Calculated properties

a-C:H with a hydrogen content of 36 at.% (simulation cell C₉₆H₅₄), one HCl molecule, in one cell's bottleneck window, ringed by 17 C atoms, centered 1.51 Å from the nearest glass atom before guest insertion, minimum H–C separation 1.92 Å by rev-vdW-DF2 on r2SCAN+rVV10 geometries (remark: not checked against measurements; the glass is a bond-switching model; for the intact gas, which may also react with the glass) -> overall permeation barrier along the optimal minimum-energy path (MEP) through the glass, referenced to the isolated gas species 2.46 eV, activation energy for diffusion, from the most stable site to the top of the easiest path through the glass 2.70 eV
hydrogenated amorphous silicon carbide (SiC:H) with 42% H (modelled as Si40C44H60), one H2 molecule by PBE0-D3(BJ) on r2SCAN+rVV10 geometries (remark: not checked against measurements; the glass is a bond-switching model) -> overall permeation barrier along the optimal minimum-energy path (MEP) through the glass, referenced to the isolated gas species (5-cell median) 0.62 eV, median Ea for diffusion (highest transition state on the easiest route through the glass vs. the most stable site, n = 5 cells) 0.76 eV
Al₂SiO₅ (amorphous), one He atom by rev-vdW-DF2 on r2SCAN+rVV10 geometries (remark: not checked against measurements; a learned potential made the glass) -> overall permeation barrier along the optimal minimum-energy path (MEP) through the glass, referenced to the isolated gas species (5-cell median) 0.99 eV
amorphous silicon oxycarbide with 9% C and no H (modelled as Si42C10O64), one H2O molecule, at one cell's bottleneck, in a ring of 9 Si and 9 O atoms, centred 2.36 Å from the nearest atom of the undisturbed glass, closest contact H to O 1.71 Å by PBE0-D3(BJ) on r2SCAN+rVV10 geometries (remark: not checked against measurements; the glass is a bond-switching model; for the intact gas, which may also react with the glass) -> overall permeation barrier along the optimal minimum-energy path (MEP) through the glass, referenced to the isolated gas species 0.02 eV, activation energy for diffusion, from the most stable site to the top of the easiest path through the glass 0.77 eV
Si₄₄N₆₂H₂₆ model of a-SiN:H with 20% hydrogen content, one He atom, one cell's bottleneck, 6 Si/6 N ring, center 1.3 Å from nearest undisplaced glass atom, min. contact He–H 1.67 Å by r2SCAN on r2SCAN+rVV10 geometries (remark: not checked against measurements; the glass is a bond-switching model) -> overall permeation barrier along the optimal minimum-energy path (MEP) through the glass, referenced to the isolated gas species 1.19 eV, activation energy for diffusion, from the most stable site to the top of the easiest path through the glass 1.20 eV
fluorine-doped silicate glass (SiOF) with 7 at% F (Si₃₆F₈O₆₈ supercell), one H2 molecule, at one supercell's bottleneck, ringed by 7 Si and 7 O atoms and centred 2.06 Å from the nearest atom of the empty host, with a closest H–O contact of 2.37 Å by rev-vdW-DF2 on r2SCAN+rVV10 geometries (remark: not checked against measurements; the glass is a bond-switching model) -> overall permeation barrier along the optimal minimum-energy path (MEP) through the glass, referenced to the isolated gas species 0.26 eV, activation energy for diffusion, from the most stable site to the top of the easiest path through the glass 0.39 eV
Si₃₂P₄O₇₄ model of phosphosilicate glass with one phosphorus atom per eight silicon atoms, one H2 molecule by rev-vdW-DF2 on r2SCAN+rVV10 geometries (remark: not checked against measurements; the glass is a bond-switching model) -> overall permeation barrier along the optimal minimum-energy path (MEP) through the glass, referenced to the isolated gas species (5-cell median) 0.40 eV, median Ea for diffusion (highest transition state on the easiest route through the glass vs. the most stable site, n = 5 cells) 0.54 eV
organosilicate glass (SiCOH) with CH3/Si = 1 (Si₂₂C₂₂O₃₃H₆₆ model), one CH4 molecule, at one supercell's bottleneck, with a closest H–H contact of 2.06 Å and its centre 1.88 Å from the nearest atom of the empty host by r2SCAN on r2SCAN+rVV10 geometries (remark: not checked against measurements; the glass is a bond-switching model; what the saddle joins is unconfirmed; the top is approximate, as no saddle converged) -> overall permeation barrier along the optimal minimum-energy path (MEP) through the glass, referenced to the isolated gas species 0.52 eV, activation energy for diffusion, from the most stable site to the top of the easiest path through the glass 0.56 eV